Within r²SCAN, the (001) surface plane of tetragonal YbNi2Ge2 (I4/mmm, #139) (outermost layer Ge, subsurface 2 Ni and, on the other side, outermost layer Yb, subsurface Ge) is found to have a mean surface energy of 1.38 J/m² and a mean tensile surface stress averaged over directions of 0.4 N/m.
The (001) surface plane of monoclinic AgCoTe4 (C2/m, #12) (outermost layer Ag, subsurface Te and, on the other side, outermost layer Te, subsurface Te and Co) was studied in r²SCAN+rVV10, where its mean surface energy equals 0.68 J/m² and its mean tensile surface stress averaged over directions equals 0.3 N/m.
The (10-11) surface of calcite-type VBO3 (R-3c) (ending in half a plane of BO over O) was studied in r²SCAN+U, where its mean surface energy equals 1.61 J/m², its filled surface states above valence top equals 0.81 eV and its mean tensile surface stress averaged over directions equals -0.6 N/m.
The (110) surface plane of monoclinic Zn2Sn2SbP3 (C2, #5) (outermost layer P, subsurface Zn and, on the other side, outermost layer Zn, subsurface P) was studied in r²SCAN+rVV10, where its mean surface energy equals 0.90 J/m² and its mean tensile surface stress averaged over directions equals 1.1 N/m.
The (001) surface of Pd5AgP (P4/mmm) (ending in PdAg over 2 Pd and, on the other side, ending in 2 Pd over P) was studied in r²SCAN, where its mean surface energy equals 1.34 J/m² and its mean tensile surface stress averaged over directions equals 1.7 N/m.
The (110) surface plane of monoclinic Cu2Ga2Te3S (C2, #5) (outermost layer Cu, subsurface Te and, on the other side, outermost layer Te, subsurface Ga) was studied in r²SCAN+rVV10, where its mean surface energy equals 0.53 J/m² and its mean tensile surface stress averaged over directions equals 0.4 N/m.
The (001) surface plane of orthorhombic TiCuGe (Pnma, #62) (outermost layer Cu, subsurface Cu and, on the other side, outermost layer Ge, subsurface Ti) was studied in r²SCAN, where its mean surface energy equals 1.78 J/m² and its mean tensile surface stress averaged over directions equals 1.6 N/m.
Within r²SCAN, the (110) surface plane of tetragonal Mg2HgZnS4 (I-42m, #121) (outermost layer S, subsurface 2 Mg and, on the other side, outermost layer HgZnS2, subsurface S) is found to have a mean surface energy of 0.52 J/m² and a mean tensile surface stress averaged over directions of 0.1 N/m.
Within r²SCAN, the (110) surface plane of tetragonal BeZnSn2As4 (I-42m, #121) (outermost layer As, subsurface 2 Sn and, on the other side, outermost layer BeZnAs2, subsurface As) is found to have a mean surface energy of 0.88 J/m² and a mean tensile surface stress averaged over directions of 0.6 N/m.
The (110) surface plane of monoclinic Cu2CdSiTeSe3 (Cm, #8) (outermost layer half a layer of Te, subsurface Cu and, on the other side, outermost layer half a layer of Te, subsurface Cd) was studied in r²SCAN, where its mean surface energy equals 0.48 J/m², its empty surface states below conduction bottom equals 0.23 eV and its mean tensile surface stress averaged over directions equals 0.5 N/m.
Within r²SCAN, the (100) surface of PrTi2Al20 (Fd-3m) (ending in 4 Al over Al and, on the other side, ending in 2 Al over PrAl4) is found to have a mean surface energy of 1.26 J/m² and a mean tensile surface stress averaged over directions of 2.2 N/m.
Within r²SCAN+rVV10, the (20-1) surface of AgCuIn2Te2Se2 (C2) (ending in Se over AgIn and, on the other side, ending in CuInTe2 over Se) is found to have a mean surface energy of 0.42 J/m² and a mean tensile surface stress averaged over directions of 0.4 N/m.
The (100) surface plane of cubic TbMgCo4 (F-43m, #216) (outermost layer 2 Co, subsurface Tb and, on the other side, outermost layer Mg, subsurface 2 Co) was studied in r²SCAN, where its mean surface energy equals 1.91 J/m² and its mean tensile surface stress averaged over directions equals 1.6 N/m.
Within r²SCAN, the (011) surface of Sr3GaAlSn2 (Imm2) (ending in Sr over Sr, Sn and Ga and, on the other side, ending in Sr over Sn and Al) is found to have a mean surface energy of 0.83 J/m² and a mean tensile surface stress averaged over directions of 0.3 N/m.
Within r²SCAN, the (10-10) surface of BaV6O11 (P63/mmc) (ending in BaVO2 (out of BaVO4) over O and, on the other side, ending in 2 O (out of BaVO4) over 4 V, BaVO4 and O) is found to have a mean surface energy of 1.49 J/m² and a mean tensile surface stress averaged over directions of 1.7 N/m.
Within r²SCAN, the (010) surface plane of orthorhombic NdRhSi2 (Cmcm, #63) (outermost layer Rh, subsurface 2 Si and, on the other side, outermost layer Nd, subsurface Si) is found to have a mean surface energy of 1.67 J/m² and a mean tensile surface stress averaged over directions of -0.7 N/m.